Simulation summary

RPBE//rev-vdW-DF2 predicts that the RhCl(PF3)* → RhCl* + PF3* reaction on silicon-terminated MnP-type RhSi(011) (axes b < a < c) (remark: this method puts whole depositions too far uphill) has an energy change of the surface reaction, each species adsorbed on its own of 0.51 eV. r²SCAN + T-matrix and Boltzmann transport gives the point defect F_P in zinc-blende InP (neutral, off-site F, vacancy–interstitial-like, defect concentration 1×10²⁰ cm⁻³) (remark: this method missed its lab check; rough, as an atom is too loosely held to be harmonic) a lattice thermal conductivity κ_L at 300 K for a boundary mean free path of 20 nm of 3.11 W m-1 K-1, a lattice thermal conductivity κ_L at 300 K for a boundary mean free path of 100 nm of 5.30 W m-1 K-1 and a lattice thermal conductivity κ_L at 300 K for a boundary mean free path of 1000 nm of 8.12 W m-1 K-1. r²SCAN on r²SCAN+rVV10 geometries gives a Cl atom (bonded to Si, and to Ru of the surface) of intact adsorbed SiCl2 on Ru(0001) (clean surface) (at a coverage of 0.99/nm²) (remark: at best metastable, as a reacted form is lower) a ground-state Bader charge of Cl of -0.66 e, a Bader charge on Cl in the core-hole state, including the charge of the hole of -0.08 e and a Bader electrons gained by the adsorbate upon core-hole creation (overestimates the charge transfer) of 0.72. r²SCAN+rVV10 predicts that a ferroelectric Pca2_1 Hf0.5Zr0.5O2(001) film sandwiched between Pt(110) electrodes under short-circuit conditions (8 cation planes thick, ordered alloy, fcc Pt strained to fit the film, abrupt single-domain model, polarization counted from cubic fluorite, polarized from bottom to top, with one O moved from the film's outermost layer into the electrode at the bottom interface, one per 79 Å², neutral cell, planes counted from the interface that the polarization points away from) (remark: not checked against measurements; the electrode is strained by up to 5.7%; an electrode reconstructed; the defect is spread over several sites) has a DOS at the Fermi level in cation layer 7 of 0.0031 per eV per cation and a DOS at the Fermi level in cation layer 8 of 0.040 per eV per cation. hybrid DFT (HSE06) gives a single I atom adsorbed on a suspended 2H-MoS2 monolayer (remark: such sites, shapes and spins missed their lab check) a height of the I atom above the outermost atomic plane (q = 0) of 2.88 Å, a net atomic charge of I from Bader analysis, charge state 0 of -0.12 e, a net spin magnetic moment (q = -1) of 0.0 μB, a shortest I–S bond length, charge state -1 of 3.41 Å, a height of the I atom above the outermost atomic plane (q = -1) of 2.90 Å and a net atomic charge of I from Bader analysis, charge state -1 of -0.61 e. DLPNO-CCSD(T)/CBS//B3LYP-D4 plus ωB97M-V/SMD solvation gives neutral aqueous hydrolysis of Si(OH)F2–OSiH3 (a cluster mimicking SiO2) at the Si–O bond (model with 3 extra explicit waters, reacting associatively in pure water) (remark: this method missed its lab check; in ωB97M-V/SMD it lies below a neighboring minimum, so is no barrier from that side) a Gibbs free energy of the second transition state (H transfer) relative to the separated reactants at 25 °C of 39.4 kJ mol⁻¹. r²SCAN+rVV10 gives the reaction Si-O + H2O → Si-OH + H-O of one molecule with one Si-O bond in MgSiO3 (amorphous) (at one 1.6 Å bond picked for a low transition state, with the attacked Si bonded to 4 O, and the leaving O to 1 Si and 3 Mg at angles of 116°, 118° and 139° to the bond, with the molecule beside it, before it reacts) (remark: a learned potential made the glass; other bonds change too) a q_Bader(attacked Si) of 3.22 e, a net Bader charge on the departing O of -1.64 e, a Bader charge q of the O from the incoming molecule of -1.37 e and a Bader charge on the transferred H atom of 0.66 e. HSE06 on r²SCAN geometries predicts that an O atom (bonded to 1 In, 1 Ga and 1 Zn; 3.23 Å from the defect) at interstitial H (charge +1; as a hydroxyl; nearest metals Ga at 2.3 Å, Ga at 2.5 Å, Ga at 2.6 Å, In at 2.7 Å and In at 3.5 Å) in a-InGaZnO (In:Ga:Zn = 2:2:1) (remark: such values missed their lab check; a learned potential made the glass; includes a lasting rearrangement of the glass) has a NQCC C_Q for ¹⁷O of 6.51 MHz.